Computed values

When the first intermediate in the aqueous cleavage of the Si-N bond of Si(NHSiH3)2(NH2)-NHSiH3 (a cluster model of silicon nitride) by HF with H3PO4 (3 further explicit waters, etchant at 1 mol/L, its parts already together, associative path; at this point: adduct) is calculated with B3LYP-D4/C-PCM, the Si-N distance (bond to the leaving group) is 1.774 Å, the Si-F distance (new bond) is 1.741 Å and the angle between the new bond and the bond to the leaving group is 90 degrees.